At the r2SCAN+SOC level, a neutral In vacancy (next to 6 Ag and 2 In) in Sr3Ag8In3 in C2/m (28-atom cell, from the pure elements) (remark: doubtful: it includes the strain energy of another functional's geometry) shows an E_form of 1.04 eV.
At the r2SCAN+rVV10 level, a neutral Re-on-Mo antisite in orthorhombic Mo2 Re1 Te8 V1 in No. 44 (24-atom cell, from the pure elements) (remark: doubtful) shows an E_form of 1.50 eV.
According to vdW-DF-cx, a neutral Sn vacancy (3-fold site) in triclinic In1 Ni2 Sn4 Y4 in No. 2 (33-atom cell, from the pure elements) (remark: doubtful: it includes the strain energy of another functional's geometry) has an E_form of 3.03 eV.
According to r2SCAN+SOC, a neutral Rh vacancy (5-fold site) in tetragonal Al1 Ca2 Rh3 Si4 in No. 115 (30-atom cell, from the pure elements) (remark: doubtful: it includes the strain energy of another functional's geometry) has an E_form of 2.25 eV.
According to SevenNet-l3i5 (machine-learned potential), a neutral Ir-on-Ga antisite (site 1 of 2) in MgScIr4Ga2 in P4/mmm (32-atom cell, from the pure elements) has an E_form of 1.92 eV.
According to PET-OMat-S (machine-learned potential), a neutral B vacancy (site 2 of 2) in triclinic B1 Ba1 S3 in No. 1 (30-atom cell, from the pure elements) has an E_form of 2.53 eV.
According to SG4, a neutral Ge-on-Sn antisite (site 1 of 6) in Sn3Ge4 in Cm (42-atom cell, Sn-rich) (remark: doubtful: it includes the strain energy of another functional's geometry) has an E_form of -0.01 eV.
According to r²SCAN, a neutral H interstitial in Pd7Cu3 in C2/m (30-atom cell, Pd-rich) has an E_form of -0.01 eV.